When MgZnO2 [R3m] (-2% biaxial strain in the (10-10) plane) is calculated with rigid-ion Morse (force field), the strain energy is 4.779 meV/atom and the mean in-plane stress (negative in compression) is -3.203 GPa.
When tetragonal Mn5PtNi4 [P4/mmm] is calculated with r²SCAN, the near-Fermi-level density of states (DOS, window half-width ≈ 0.2 eV) is 0.335 states/eV per atom, the spin polarization near E_F is -12.33 % and the largest on-site spin moment is 3.903 Bohr magnetons.